Simulation summary

When Co2MoVP4 (space group P-6m2) is calculated with DFT-LDA, the N(E) within ~0.2 eV of EF is 0.438 states/eV per atom.
When CuNi5Sb2 (space group #38) is calculated with WC, the N(E) within ~0.2 eV of EF is 0.820 states/eV per atom.
We ran WC on GaInPSb (space group #160) and found that its N(E) within ~0.2 eV of EF is 0.158 states/eV per atom and its mean Fermi velocity ⟨vF⟩ is 3.683 10⁵ m/s.
When BiTaS2Se2 (space group P3m1) is calculated with PBE+D3(BJ), the N(E) within ~0.2 eV of EF is 0.706 states/eV per atom, the shear modulus (VRH average) is 17.00 GPa, the VRH-averaged elastic modulus E is 44.65 GPa, the second-order elastic constant C11 is 111.2 GPa, the second-order elastic constant C12 is 44.42 GPa and the second-order elastic constant C13 is 12.38 GPa.